First-principles data

Sn2PbSi (space group I-42d) (+2% uniaxial strain along [110]) was studied in r²SCAN, where its calculated band gap equals 0.00 eV.
Within HSE06, the iron aluminum silicide Fe$_2$AlSi (space group No. 123) is found to have a formation energy from the elements of 0.04 eV per atom.
Within r2SCAN+rVV10, intermetallic CaZn$_3$Al (space group No. 107) is found to have a formation energy from the elements of -0.24 eV per atom.
Within PBEsol, the ruthenium hafnium silicide Ru$_4$Hf$_3$Si (space group No. 229) is found to have a near-Fermi-level density of states (DOS, window half-width ≈ 0.4 eV) of 0.173 states/eV per atom, a modulus of rigidity (Hill average) of 114.2 GPa, a VRH-averaged elastic modulus E of 293.7 GPa, a Γ-point frequency of the computational cell's topmost phonon branch of 236.0 1/cm, a ΔH$_{mix}$ relative to RuSi (Pm-3m) and RuHf (Pm-3m) of -3.708 meV per atom and a ν$_{VRH}$ of 0.286.
Within PBEsol, Ga$_3$AlN$_2$As$_2$ (space group No. 160) is found to have a formation energy from the elements of -0.17 eV per atom.
Within PBEsol, β-cristobalite SiO$_2$ (space group No. 122) is found to have a C44 of 19.69 GPa, a Γ-point frequency of the computational cell's topmost phonon branch of 1109 1/cm, a ν$_{VRH}$ of 0.043, a longitudinal acoustic velocity (polycrystalline average) of 5.227 km/s, a transverse elastic wave velocity in the polycrystal of 3.611 km/s and a θ$_D$ from the mean sound velocity of 470.9 K. In the lab, SiO2 (amorphous) shows a Poisson's ratio of 0.17, a longitudinal speed of sound of 5968 m/s, or 5.968 km/s (293 K) and a Debye temperature of 491 K (298 K, from elastic constants, from room-temperature elastic data). In the lab, SiO2 (amorphous, vitreous silica) shows a transverse speed of sound of 3750 m/s (ultrasonics).
Within LDA, AgCuHgGeSe$_4$ (space group No. 82) (-0.5% equibiaxial strain in (100)) is found to have a V/N of 24.1 A^3/atom.
antiperovskite La$_3$AlC was studied in HSE06, where its V/N equals 28.5 A^3/atom.
LaAlSeS (space group No. 6) was studied in PBEsol, where its transverse elastic wave velocity in the polycrystal equals 2.797 km/s and its θ$_D$ from the mean sound velocity equals 328.5 K.
Within rVV10, YZr2Al (space group P4/mmm) (remark: without LO-TO splitting) is found to have a top zone-centre optical mode of 229 1/cm.
Na$_2$MgSiSe$_4$ (space group No. 121) was studied in vdW-DF2, where its calculated band gap equals 1.87 eV.
Rb$_4$SSe (space group No. 166) was studied in HLE17 (remark: doubtful), where its hole conductivity effective mass (directional harmonic mean) equals 4.202 m_e.